Computed values

When tetragonal Ta₃Nb₃Co₄Cu₂ in I4/mmm is calculated with GGA-PBEsol, the density of states within about 0.4 eV of the Fermi level is 1.016 states/eV per atom, the highest zone-centre vibration of the computed cell is 249.4 cm⁻¹ and the energy of mixing from Ta3Co2Cu and Nb3Co2Cu in the P4/mmm structure is 1.059 meV/atom.

We ran vdW-DF3-opt1 on monoclinic Ca₃Hg₂As₄ in C2/m and found that its density of states within about 0.4 eV of the Fermi level is 0.140 states/eV per atom.

We ran AM05 on orthorhombic Ru₃CoRh₂Al₆ in Cmmm and found that its density of states within about 0.4 eV of the Fermi level is 0.515 states/eV per atom.

When a P dopant on a Sb site (P_{Sb}) in tetragonal SrYSb in I4/mmm (10% P substitution) is calculated with GGA-PBEsol, the density of states within about 0.4 eV of the Fermi level is 1.030 states/eV per atom.

We ran r²SCAN+rVV10 on rock-salt CdO (remark: doubtful: the average over energy may be far from the value at the Fermi level itself, and can even change the other way) and found that its density of states within about 0.4 eV of the Fermi level is 0.204 states/eV per atom.

We ran GGA-PBEsol on a neutral O monovacancy (V_{O}) (site 2 of 4) in rhombohedral Cu₂ZnO₄ in R3m (calculated in a cell of 28 atoms) and found that its density of states within about 0.4 eV of the Fermi level is 0.641 states/eV per atom.

We ran v2-sregTM on a neutral Sn vacancy (next to 6 Cu and 2 Ni) in AgCuNiSn in R-3m (32-atom cell) and found that its density of states within about 0.4 eV of the Fermi level is 0.419 states/eV per atom.

When a neutral F self-interstitial (Fᵢ) in cubic NbVF₆ in Fm-3m (calculated in a cell of 32 atoms) is calculated with GGA-PBEsol (remark: not the ground state), the density of states within about 0.4 eV of the Fermi level is 0.667 states/eV per atom, the spin polarisation near the Fermi level is -30.40 %, the net spin moment of the cell is 9 μB and the largest spin moment on one atom is 2.047 μB.

When a neutral Sn vacancy (site 2 of 2) in beta-LiSn in I41/amd (24-atom cell) is calculated with r²SCAN+D3(BJ)+SOC, the density of states within about 0.4 eV of the Fermi level is 0.254 states/eV per atom.

We ran r²SCAN on a neutral Rh monovacancy (v_{Rh}) (site 1 of 3) in orthorhombic V₃Rh₅ in Amm2 (calculated in a cell of 32 atoms) and found that its density of states within about 0.4 eV of the Fermi level is 0.853 states/eV per atom, its spin polarisation near the Fermi level is 11.74 %, its net spin moment of the cell is 10.67 μB and its largest spin moment on one atom is 1.273 μB.

When cubic HfCu₄Al in F-43m is calculated with SCAN, the density of states within about 0.4 eV of the Fermi level is 0.404 states/eV per atom.

When neutral Pt on the Pd site (Pt_{Pd}) in tetragonal PtPdAgGa in P4mm (calculated in a cell of 32 atoms) is calculated with r²SCAN, the density of states within about 0.4 eV of the Fermi level is 0.249 states/eV per atom.

We ran HSE on Fe5Al8 in I-43m and found that its density of states within about 0.4 eV of the Fermi level is 0.308 states/eV per atom, its spin polarisation near the Fermi level is -15.86 % and its largest spin moment on one atom is 2.629 μB.

We ran optB88-vdW on Pt substituting for Ge in orthorhombic Cu2GeSe3 in Imm2 (1 in 5) and found that its density of states within about 0.4 eV of the Fermi level is 0.301 states/eV per atom.

When CuGe2P3 in Imm2 is calculated with PBEsol+D3(BJ), the density of states within about 0.4 eV of the Fermi level is 0.118 states/eV per atom.

When a S dopant on a Te site (S_{Te}) (next to 1 Ag and 3 Ga) in rhombohedral AgGaTe₂ in R3m (substitution level 1/14) is calculated with revTPSS, the density of states within about 0.4 eV of the Fermi level is 0.282 states/eV per atom.

When a S dopant on a C site (S_{C}) in cubic Ti₂C (25% S substitution) is calculated with AM05, the density of states within about 0.4 eV of the Fermi level is 0.805 states/eV per atom.

When Ti5TaN6 in C2/m is calculated with r²SCAN+SOC, the density of states within about 0.4 eV of the Fermi level is 0.436 states/eV per atom.

We ran GGA-PBEsol on FeCo9 in P-6m2 and found that its density of states within about 0.4 eV of the Fermi level is 1.132 states/eV per atom, its spin polarisation near the Fermi level is -31.66 % and its largest spin moment on one atom is 2.199 μB.

We ran WC on tetragonal Li₂InSbSe₄ in I-4m2 and found that its density of states within about 0.4 eV of the Fermi level is 0.155 states/eV per atom.

When tetragonal HfNbO₄ in P-42₁m is calculated with GGA-PBEsol, the density of states within about 0.4 eV of the Fermi level is 0.553 states/eV per atom.

We ran r²SCAN+rVV10 on a Cr dopant on a Si site (Cr_{Si}) in cubic Fe₃Si in Fm-3m (substitution level 1/8) (remark: doubtful) and found that its density of states within about 0.4 eV of the Fermi level is 0.742 states/eV per atom, its spin polarisation near the Fermi level is -41.94 %, its net spin moment of the cell is 51.31 μB and its largest spin moment on one atom is 2.711 μB.

When Ca substituting for Mg in SrMgTiPt2 in I-4m2 (1 in 5) is calculated with OFR2, the density of states within about 0.4 eV of the Fermi level is 0.861 states/eV per atom.

We ran HSEsol on a Nb dopant on a Si site (Nb_{Si}) in tetragonal Pt₂Si in I4/mmm (substitution level 1/8) and found that its density of states within about 0.4 eV of the Fermi level is 0.226 states/eV per atom.